First-principles data

wurtzite AlN [P63mc], Ge on Al's site next to Zn on Al's site, charge -1, spin 1/2, about C1 symmetry, nucleus: N with 3 Al at 1.87 to 1.89 Å and 1 Ge at 1.99 Å, 1.99 Å from the atom with the most spin by r²SCAN on HSE06 geometries (remark: this charge is never the stable one) => ¹⁴N nuclear quadrupole coupling constant 1.43 MHz, N↑ − N↓ in the atom's Voronoi cell 0.150 electrons